Calculated properties

When rhombohedral ordered In0.4Ga0.6P0.8Sb0.2 (space group R3m) is calculated with DFT-PBEsol, the softest optical mode frequency at q = 0 (negative if unstable) is 37.08 cm⁻¹.
When monoclinic NiCuAg3 intermetallic (space group Cm) (at a pressure of 4 GPa) is calculated with DFT-PBEsol, the mean density of states in a window of roughly ±0.2 eV centred on E_F is 0.422 states/eV per atom.
We ran PBEsol+DMFT on L12 FePd3 (+3% (110) biaxial strain) and found that its maximum long-time d-shell magnetic moment in the paramagnetic phase is 3.033 μ_B and its maximum equal-time d-shell moment is 3.128 μ_B.
We ran DFT (r2SCAN) on orthorhombic copper indium oxide CuInO2 (space group Pna21) and found that its formation enthalpy is -1.06 eV atom⁻¹.
When tetragonal ScZrAl intermetallic (space group I4mm) is calculated with RPA@r²SCAN (remark: doubtful: it includes the strain energy of another functional's geometry), the formation enthalpy is -0.32 eV atom⁻¹.
We ran DFT-PBEsol on monoclinic barium magnesium oxide BaMg4O5 (space group C2/m) and found that its formation enthalpy is -2.61 eV atom⁻¹.
When triclinic As2TeSeCl2 (space group P-1) is calculated with DFT (LDA) (remark: doubtful: it includes the strain energy of another functional's geometry), the energy of mixing ΔE_mix (reference states: AsSeCl and AsTeCl, both in space group C2/m) is 5.192 meV atom⁻¹.
When trigonal Hg3SSe2 (space group P31m) is calculated with PET-MAD-S 1.6 (machine-learned potential), the softest optical mode frequency at q = 0 (negative if unstable) is 21.81 cm⁻¹.
We ran DD-PBE0 on orthorhombic cadmium tantalum oxide CdTa2O6 (space group Imm2) and found that its calculated min. direct gap is 4.494 eV.
When AgScSO5 (space group C2/c) is calculated with MACE-MPA-0 (machine-learned potential), the softest optical mode frequency at q = 0 (negative if unstable) is -55.43 cm⁻¹.
We ran DFT (r2SCAN) on orthorhombic Zr2MgAl intermetallic (space group Cmmm) (remark: doubtful) and found that its average v_F is 3.190 10⁵ m/s.
When rhombohedral BaPdAgZn intermetallic (space group R3m) is calculated with DFT (r2SCAN), the mean density of states in a window of roughly ±0.2 eV centred on E_F is 0.396 states/eV per atom, the average v_F is 5.838 10⁵ m/s, the Drude plasma energy ħω_p averaged over directions is 4.405 eV, the in-plane Drude plasma frequency is 5.120 eV, the c-axis unscreened plasma energy is 2.404 eV and the direction-averaged ρλ is 19.69 10⁻¹⁶ Ω m².
When trigonal strontium silver zinc phosphide Sr3Ag2Zn2P4 (space group P-3m1) is calculated with rMS-RPBEl (remark: doubtful: it includes the strain energy of another functional's geometry), the formation enthalpy is -0.68 eV atom⁻¹.
When rhombohedral iron oxide Fe2O3 (space group R-3c) is calculated with PBEsol+SOC, the magnetic moment per atom is 0.40 μB per atom. In the lab, Fe2O3 (R-3c) shows a saturation moment per atom of 0.002 μB (α (hematite), in a saturating field, along perpendicular to [111], weak ferromagnetic moment of canted antiferromagnet).
We ran DFT (r2SCAN) on tetragonal VHg2 intermetallic (space group I4/mmm) (remark: doubtful: it relaxed to a cell whose proportions differ from the given one's by over 8%) and found that its volume per atom is 19.7 A^3/atom.
When Ga2AlInAs3Sb (space group Cm) is calculated with DFT (r2SCAN), the formation enthalpy is -0.40 eV atom⁻¹.